ordered NaBa0.25Sr0.75As (space group P-43m); r²SCAN+SOC (remark: doubtful); hole effective mass (harmonic mean over directions): 2.035 m_e
ordered Mg0.5Cd0.5SiSb2 (space group I-4); PBEsol+D3(BJ); hole effective mass (harmonic mean over directions): 0.138 m_e
Hf2TiSe6 (space group C2/m); r²SCAN+rVV10 (remark: doubtful: the gap is so narrow that the bands may be inverted); hole effective mass (harmonic mean over directions): 0.220 m_e
ordered MgSn0.5Ge0.5As2 (space group I-4); DFT (PBEsol); hole effective mass (harmonic mean over directions): 0.134 m_e; shear modulus (VRH average): 23.04 GPa; Young's modulus E in the Hill approximation: 60.47 GPa; elastic stiffness coefficient c11: 76.37 GPa; elastic stiffness coefficient c12: 42.31 GPa
Al3GaTiO8 (space group Cm); DFT (PBEsol) (remark: doubtful); hole effective mass (harmonic mean over directions): 3.648 m_e
AlAsO4 (space group Cmmm); DFT (LDA); hole effective mass (harmonic mean over directions): 1.228 m_e
ordered GaP0.2As0.8 (space group I-4m2); DFT (PBEsol); hole effective mass (harmonic mean over directions): 0.098 m_e; shear modulus (VRH average): 45.04 GPa; Young's modulus E in the Hill approximation: 111.8 GPa; elastic stiffness coefficient c11: 140.3 GPa; elastic stiffness coefficient c12: 25.05 GPa
Pb5SnTe6 (space group C2/m); DFT (PBEsol); hole effective mass (harmonic mean over directions): 0.092 m_e; shear modulus (VRH average): 27.75 GPa; Young's modulus E in the Hill approximation: 69.04 GPa; Poisson's ratio νH in the Hill approximation: 0.244; speed of sound (longitudinal, polycrystalline): 3.193 km s⁻¹